First-principles data

compound & symmetry & case & theory & result \\
\hline
Nb2Pt & I4/mcm & at 9 GPa & DFT-PBEsol & lowest zone-center optical phonon frequency (negative if imaginary) 88.55 1/cm \\
BSi2As & I-42d & - & optB86b-vdW & lowest zone-center optical phonon frequency (negative if imaginary) 145.1 1/cm \\
3R-MoS2 & - & - & PET-OMat-S+D3(BJ) (machine-learned potential) & lowest zone-center optical phonon frequency (negative if imaginary) 284.6 1/cm \\
NaBZrO4 & I-4 & - & MACE-MPA-0 (machine-learned potential) & lowest zone-center optical phonon frequency (negative if imaginary) 119.5 1/cm \\
ordered Cd0.5Zn0.5S0.75Se0.25 & Pmm2 & - & PET-MAD-S 1.6 (machine-learned potential) & lowest zone-center optical phonon frequency (negative if imaginary) 45.53 1/cm; mean κ_lat (T = 300 K) 8.347 W m⁻¹ K⁻¹; average κL at room temperature (isotopically pure) 8.659 W m⁻¹ K⁻¹ \\
HfPtAl & P6_3/mmc & - & SevenNet-0 (machine-learned potential) & lowest zone-center optical phonon frequency (negative if imaginary) -68.53 1/cm \\
chalcopyrite AgTlSe2 & - & -2.25% biaxial strain in the (100) plane & DFT-PBEsol & lowest zone-center optical phonon frequency (negative if imaginary) 22.67 1/cm \\
MgPtCuIn & F-43m & - & PET-OMAD-S (machine-learned potential) & lowest zone-center optical phonon frequency (negative if imaginary) 81.80 1/cm \\